We ran r²SCAN on triclinic SmBO3 (for T = 600 K) and found that its median free path (heat carriers) is 8.8 nm, its median speed (heat carriers) is 2.8 km/s and its median lifetime (heat carriers) is 2.8 ps.